At the r²SCAN level, Pd_i migration in As1 Ga1 (charge state 0) shows a migration energy barrier for 3D percolation of 0.11 eV. According to HSE, interstitial molybdenum in La6 Mo1 O12 (R-3, No. 148) has a (6+/5+) thermodynamic transition level above the valence band edge of 1.62 eV, a (6+/5+) thermodynamic transition level below the conduction band edge of 2.10 eV, a (5+/4+) thermodynamic transition level above the valence band edge of 1.99 eV, a (5+/4+) thermodynamic transition level below the conduction band edge of 1.74 eV, a (4+/3+) thermodynamic transition level above the valence band edge of 2.39 eV and a (4+/3+) thermodynamic transition level below the conduction band edge of 1.33 eV.